First-principles data

We ran HSE06 on orthorhombic ZnSnSbP (I212121) and found that its calculated band gap is 0.52 eV.

When Ni2O(BO3) (Pnma) is calculated with HSE06, the calculated band gap is 1.43 eV.

We ran r2SCAN on tetragonal HfPd6Ag (P4/mmm) and found that its calculated band gap is 0.00 eV.

When monoclinic Ni5Pd2Pt5 (C2/m) is calculated with r2SCAN, the calculated band gap is 0.00 eV.

When tetragonal MgPdIn (I4mm) is calculated with r2SCAN, the calculated band gap is 0.00 eV.

We ran HSE06 on Sm2US5 (Pnma) (remark: 4f levels left out) and found that its calculated band gap is 1.54 eV.

We ran r2SCAN on orthorhombic Mg6Pt (Cmcm) and found that its calculated band gap is 0.00 eV.

We ran HSE06 on TlHgIrF6 (P-31c) and found that its calculated band gap is 2.33 eV.

When monoclinic Ba3O2At2 (C2/m) is calculated with HSE06, the calculated band gap is 3.40 eV.

When tetragonal CsRbCdCl4 (I4mm) is calculated with HSE06, the calculated band gap is 4.56 eV.

When triclinic C15H18N2O (P-1) is calculated with HSE06, the calculated band gap is 3.80 eV.

When Ti10CuSn6 (P-31m) is calculated with r2SCAN, the calculated band gap is 0.00 eV.

When tetragonal YNbSi (P4/nmm) is calculated with r2SCAN, the calculated band gap is 0.00 eV.

When monoclinic NaUBr6 (C2) is calculated with r²SCAN+U, the calculated band gap is 1.90 eV.

When orthorhombic Fr4AtBr3 (Cmmm) is calculated with HSE06, the calculated band gap is 4.17 eV.

We ran r2SCAN on tetragonal La4NS3 (I4/mmm) and found that its calculated band gap is 0.00 eV.

When tetragonal Ti4CrCo3 (P4/mmm) is calculated with r2SCAN, the calculated band gap is 0.00 eV.

When rhombohedral Li3RhF6 (R-3) is calculated with HSE06, the calculated band gap is 4.68 eV.

We ran HSE06 on monoclinic Ba2V3F10 (C2/m) and found that its calculated band gap is 3.95 eV.

We ran HSE06 on monoclinic Ca2YWO6 (P21/c) and found that its calculated band gap is 1.10 eV.

When monoclinic C6H18SSi2 (C2/c) is calculated with HSE06, the calculated band gap is 5.87 eV.

We ran HSE06 on orthorhombic LiTlUS3 (Cmcm) and found that its calculated band gap is 2.14 eV.

When monoclinic Rb2SrSn2S4 (C2/m) is calculated with HSE06, the calculated band gap is 1.37 eV.

We ran HSE06 on RbCoSbCl6 (P312) and found that its calculated band gap is 3.47 eV.

When La3Cu2Ga7 (R-3m) is calculated with r2SCAN, the calculated band gap is 0.00 eV.

We ran HSE06 on monoclinic TlV5S8 (Cm) and found that its calculated band gap is 1.40 eV.

We ran r2SCAN on orthorhombic Cu2FeGeS4 (Pmn21) and found that its calculated band gap is 0.87 eV.

We ran HSE06 on triclinic Li2AgHgF8 (P-1) and found that its calculated band gap is 2.19 eV.

We ran HSE06 on PuCuAsF (P4/nmm) and found that its calculated band gap is 0.00 eV.

When rhombohedral Cs2Rb2HgSb2 (R-3m) is calculated with HSE06, the calculated band gap is 1.48 eV.

When trigonal MgUI6 (P-31m) is calculated with HSE06, the calculated band gap is 2.42 eV.

We ran HSE06 on Fe4OF6 (C2/c) and found that its calculated band gap is 3.09 eV.